{"compound": "Sr2LaUO6", "space_group": "P21/c", "method": "r2SCAN+U shifted to the HSE06 gap", "refractive index (589 nm, nearly ⊥ ab plane)": 1.97, "nb(589 nm)": 1.98, "refractive index at 589 nm in a direction 6° from the a axis": 1.99}
{"compound": "triclinic C12H16Br2O2", "space_group": "#2", "method": "r2SCAN+rVV10 shifted to the HSE06 gap", "refractive index at 589 nm in a direction 36° from the a axis": 1.58, "RI at 589 nm (vibration direction 47° from b)": 1.81, "principal refractive index at 589 nm (axis inclined 30° to c)": 1.90}
{"compound": "trigonal CsMgCoH6", "space_group": "#149", "method": "r2SCAN shifted to the HSE06 gap", "no(589 nm)": 1.81, "refractive index n in the crystallographic c direction at λ = 589 nm": 1.80}
{"compound": "triclinic CsCd2VCl8", "space_group": "#2", "method": "r2SCAN+U+rVV10 shifted to the HSE06 gap", "refractive index at 589 nm in a direction 28° from the a axis": 1.79, "principal refractive index at 589 nm (axis inclined 50° to c)": 1.86, "principal refractive index at 589 nm (axis inclined 42° to c)": 1.88}